Computed values

LAK with a full core hole on r2SCAN geometries gives an O atom (neighbours Zn at 1.89 Å (which has 4 O), In at 2.19 Å (6 O), In at 2.21 Å (5 O), In at 2.27 Å (5 O); 3.0 Å from the defect) at an O vacancy (charge 0; the missing O was bonded to 3 In and 1 Zn; nearest metals In at 2.0 Å, In at 2.1 Å, Zn at 2.5 Å, In at 2.7 Å and Zn at 2.9 Å) in amorphous oxide with a metal composition of In:Ga:Zn = 3:1:1 (1 eV line broadening, absolute energy scale set by the measured peak of ZnO) (remark: not checked against measurements; a learned potential made the glass; it may ionize in a larger cell) a peak cross-section of the O K-edge absorption (1st of 2 peaks) of 0.88 Mb and a peak cross-section of the O K-edge absorption (2nd of 2 peaks) of 0.79 Mb.

rev-vdW-DF2 gives an ordered monolayer of the carboxylic acid C9H18O2 (R-COOH → RCOO* + ½ H2, R = octyl) on bare tetragonal W2N(001), of the β-Mo2N type (remark: this kind of calculation missed its lab check) a packing density with the lowest energy per molecule (out of 3.64 and 5.46) of 5.46 molecules/nm².

PW6B95-D3(BJ)//ωB97X-D3(BJ) gives the gas-phase abstraction Ga(C2H5)3 + Br → Ga(CH3CH)(C2H5)2 + HBr a reaction enthalpy at 298 K of 25.2 kJ/mol.

r2SCAN molecular dynamics predicts that the recoil ejection of Ru from the surface of Ru(0001), with a full layer of H in fcc hollows (outward normal kick of 8.639 eV, Ru site with 9 Ru-Ru and 3 Ru-H bonds to the surface, 1.04 Å down from the uppermost atom, 1.01 nm² surface cell at 0 K, one trajectory) has a magnetic moment within the Ru's atomic spheres (at 139.39 fs) of 3.15 μB and a magnetic moment within the Ru's atomic spheres (at 185.59 fs) of 3.37 μB.

r2SCAN+rVV10 gives the band of the antisymmetric N-H stretch of weakly hydrogen-bonded NH2 bonded to Si (one mode per cell) at the reacting site after the step N-H* + MoO2Cl2 → N-MoO2Cl* + HCl on Si(100)-(2×1) surface made up of H–Si–Si–NH$_2$ dimers with all NH$_2$ groups on one side of the row (1.2 nm² per periodic cell) (remark: not checked against measurements; the product may have lower forms) an infrared intensity (per cell, field normal to the surface) of 1.0 km/mol.

r2SCAN on r2SCAN+rVV10 geometries predicts that one NO molecule in low-density amorphous SiO$_2$ network (remark: not checked against measurements; the glass is a bond-switching model; the search can miss sites where the gas takes an electron or reacts; in some cells what the saddle joins is unconfirmed, or the top is approximate, as no saddle converged) has a barrier to permeation (highest point of the easiest path through the glass, relative to the free gas, median over 5 cells) of -0.03 eV and a barrier to diffusion (highest point of the easiest path through the glass, relative to the lowest site, median over 5 cells) of 0.10 eV.

binary-encounter-Bethe (BEB) theory on G0W0 levels//ωB97X-D3(BJ) predicts that gaseous AsOBr (name: bromooxoarsenic) (remark: this method missed its lab check) has a peak total electron-impact ionization cross section of 9.22 Å².

rev-vdW-DF2 predicts that the reaction AlI* + H* → Al* + HI* on Al/Cu-terminated η2-CuAl(001) (axes b < c < a) (remark: this method puts whole depositions too far uphill) has a reaction energy (each species adsorbed separately) of 1.59 eV.

r2SCAN+rVV10 gives the reaction AlMe2Cl → AlMeCl* + Me* (dissociative adsorption) on bare m-HfO$_2$($\bar{1}$11) (A$_{cell}$ = 1.31 nm²) (remark: other bonds change too) a change in the cell's outward dipole (at the transition state, from the surface before the step) of -0.21 e Å and a change in the cell's outward dipole (with the products adsorbed, from the surface before the step) of -0.23 e Å.

PBEsol + non-self-consistent spin-orbit coupling on rescaled r2SCAN geometries predicts that an isolated 1.08 nm thick (0001) slab of hexagonal osmium in P6$_3$/mmc, #194 (5 atomic layers thick, top surface covered by an ordered hydrogen overlayer at 7.7 atoms nm⁻²) has a density of states at the Fermi level (per atom of the conductor) of 1.11 states/(eV atom).

rev-vdW-DF2 predicts that Hf(NH$_3$)F$_2$ adsorbed on HfN(100) exposing both Hf and N atoms (remark: some starts fell apart, so it may be short-lived) has a net Bader charge on the adsorbate of -0.26 e, a work function change on adsorption (one adsorbate per 1.03 nm²) of -0.91 eV and a highest harmonic wavenumber of the adsorbate of 3439 cm-1.

r2SCAN ΔSCF predicts that a Zn atom (neighbours O at 1.93, 1.94, 2.09 and 2.19 Å; nearest metal Zn at 2.80 Å; 3.3 Å from the defect) at an O vacancy (charge +2; the missing O was bonded to 4 Zn; nearest metals Zn at 2.0 Å, Zn at 2.2 Å, Zn at 2.6 Å, Zn at 2.9 Å and Zn at 3.3 Å) in amorphous Ga-Zn oxide (Ga:Zn = 1:5) (remark: not checked against measurements; a learned potential made the glass; without the cell's charged background, about 0.2 eV higher per unit of positive charge) has a core-level Zn 2p binding-energy shift (relative to its element's mean in the defect-free film) of 0.63 eV.